ordered ScOI0.25Br0.75 in Cm
functional: HSE06+D3(BJ)
remark: doubtful: the cell and its end members may not have kept one structure
alloy formation enthalpy from the C2/m parent compounds ScOI and ScOBr: 10.42 meV/atom